Computed values

## Ba<sub>2</sub>Pt<sub>4</sub>Ga<sub>3</sub>Bi (P-4m2, No. 115)
DFT-r2SCAN results
interband ε2 (3 eV): 7.5
interband ε2 (5 eV): 7.4

## Ca<sub>4</sub>Pt<sub>2</sub>Au (R-3m, No. 166)
DFT-r2SCAN results
interband ε2 (3 eV): 9.1
interband ε2 (5 eV): 4.9

## BaCa<sub>3</sub>Mg<sub>4</sub> (P4/mmm, No. 123)
DFT-r2SCAN results
interband ε2 (0.5 eV): 73
interband ε2 (0.75 eV): 25
interband ε2 (1 eV): 14
interband ε2 (1.25 eV): 11
interband ε2 (1.5 eV): 9.5
interband ε2 (2 eV): 11

## NbPd<sub>12</sub>Al<sub>3</sub> (P4/mmm, No. 123)
DFT-r2SCAN results
interband ε2 (3 eV): 17
interband ε2 (5 eV): 5.7

## SrLaTeSe (R3m, No. 160)
r2SCAN+rVV10 results
interband ε2 (3 eV): 2.0
interband ε2 (5 eV): 6.8

## Ca<sub>2</sub>CoAl<sub>4</sub>Ge<sub>2</sub> (I4/mmm, No. 139)
DFT-r2SCAN results
interband ε2 (3 eV): 14
interband ε2 (5 eV): 11

## HfZr<sub>5</sub>Zn<sub>6</sub> (Cmmm, No. 65)
DFT-r2SCAN results
interband ε2 (0.5 eV): 54
interband ε2 (0.75 eV): 41
interband ε2 (1 eV): 29
interband ε2 (1.25 eV): 24
interband ε2 (1.5 eV): 23
interband ε2 (2 eV): 29

## SrNi<sub>9</sub>P<sub>5</sub> (P6<sub>3</sub>/mmc, No. 194)
DFT-r2SCAN results
interband ε2 (0.5 eV): 55
interband ε2 (0.75 eV): 31
interband ε2 (1 eV): 22
interband ε2 (1.25 eV): 19
interband ε2 (1.5 eV): 21
interband ε2 (2 eV): 20

## ZrNi<sub>4</sub>B<sub>4</sub> (P4<sub>2</sub>/nmc, No. 137)
DFT-r2SCAN results
interband ε2 (0.5 eV): 44
interband ε2 (0.75 eV): 35
interband ε2 (1 eV): 42
interband ε2 (1.25 eV): 26
interband ε2 (1.5 eV): 19
interband ε2 (2 eV): 23

## GaAlBi2 (I-42d)
r2SCAN+rVV10 results
interband ε2 (0.5 eV): 4.0
interband ε2 (0.75 eV): 4.5
interband ε2 (1 eV): 5.8
interband ε2 (1.25 eV): 12
interband ε2 (1.5 eV): 24
interband ε2 (2 eV): 15

## La<sub>2</sub>Pd<sub>6</sub>Si (P-3m1, No. 164)
DFT-r2SCAN results
interband ε2 (0.5 eV): 44
interband ε2 (0.75 eV): 30
interband ε2 (1 eV): 18
interband ε2 (1.25 eV): 18
interband ε2 (1.5 eV): 18
interband ε2 (2 eV): 20

## Mg<sub>2</sub>Ni<sub>3</sub>As (P6<sub>3</sub>/mmc, No. 194)
DFT-r2SCAN results
interband ε2 (3 eV): 13
interband ε2 (5 eV): 6.9

## Ca<sub>2</sub>AgAu<sub>3</sub> (Cm, No. 8)
DFT-r2SCAN results
interband ε2 (0.5 eV): 64
interband ε2 (0.75 eV): 32
interband ε2 (1 eV): 14
interband ε2 (1.25 eV): 12
interband ε2 (1.5 eV): 12
interband ε2 (2 eV): 14

## Sc<sub>2</sub>RhCu (Fm-3m, No. 225)
DFT-r2SCAN results
interband ε2 (3 eV): 8.8
interband ε2 (5 eV): 13

## LaRh6P4 (P-6m2)
DFT-r2SCAN results
interband ε2 (0.5 eV): 31
interband ε2 (0.75 eV): 26
interband ε2 (1 eV): 23
interband ε2 (1.25 eV): 19
interband ε2 (1.5 eV): 18
interband ε2 (2 eV): 21

## V<sub>4</sub>WFe<sub>5</sub> (P4/mmm, No. 123)
DFT-r2SCAN results
interband ε2 (3 eV): 23
interband ε2 (5 eV): 10